crystal & space group & system & method & result \\
\hline
Bi$_7$SbO$_{12}$ & P1 & - & G0W0@r2SCAN (with r2SCAN's spin-orbit coupling added) & theoretical direct bandgap E$_g$,dir (G0W0 with SOC) 2.70 eV; theoretical energy of the minimum direct gap above E$_g$ in G₀W₀ with SO coupling 0.03 eV \\
CaGe$_4$O$_9$ & P321 & (20-21) surface & r2SCAN meta-GGA & surface formation energy 1.02 J/m^2 \\